Calculated properties

Sr₅InAl₂ in I4/mcm was studied in r²SCAN, where its site-projected magnetic moment of In equals -0.17 μB.